DFT results

Compound; Symmetry; System; Method; Lowest Γ-point phonon frequency excluding acoustic modes (imaginary reported as negative) [1/cm]
CClN; Pmmn; at 3 GPa; LDA; 108.0